| compound | space group | system | functional | result |
|---|---|---|---|---|
| PtTaGe | P2_1/m | - | DFT-HSE06 | bulk modulus 201 GPa |
| Zn3Cu4 | Immm | - | DFT-PBEsol | lowest q = 0 optical phonon frequency ν_opt (minus sign if imaginary) 70.88 cm⁻¹ |
| Ag2CuSn3 | R-3c | - | SevenNet-l3i5 (machine-learned potential) | ΔE_f 0.04 eV per atom |
| BZO (BaZrO3) | Pm-3m | constrained to the BaNpO3 lattice | PBEsol+U | bulk modulus 74 GPa |